formula & system & functional & remark & Bader charge of the Al atom [e] & total Bader charge of the ligands [e] & outward displacement of the Al atom [Å] & length of the Al atom's shortest bond to the surface [Å] & number of the Al atom's remaining bonds to the surface \\
\hline
F-terminated α-Al$_{2}$O$_{3}$(0001) (15.3 F/nm²) & top Al atom (originally bonded to 3 O and 3 F) carrying 2 PEt3, periodic surface cell, 1.37 nm² in area & r2SCAN+rVV10 & a state may be metastable & 2.52 & 0.25 & 1.82 & 1.72 & 3 \\